Computed values

With HSE, we obtain for substitutional Ir on the Nb site in B-niobium(V) oxide a nearest-neighbor Ir-O distance (charge state -2) of 1.97 Å and an Ir off-site displacement, q = -2 of 0.24 Å.

Calculations on substitutional Ir on the Mg site in ordered Mg0.5Zn0.5O in #26 (an ordered alloy) with HSE yield a nearest-neighbor Ir-O distance (charge state 0) of 2.06 Å, an Ir off-site displacement, q = 0 of 0.26 Å, a nearest-neighbor Ir-O distance (charge state -1) of 2.00 Å and an Ir off-site displacement, q = -1 of 0.64 Å.